DFT results

Calculations on the ligand transfer O* + SF4 → O-SF3* + F*, which hands F to a top Ti atom (originally bonded to 5 O) on bare anatase TiO2(101) (1.55 nm² cell) with r2SCAN+rVV10 yield a d_F-Ti (new bond, product) of 1.80 Å and a d_S-O (new bond, product) of 1.76 Å.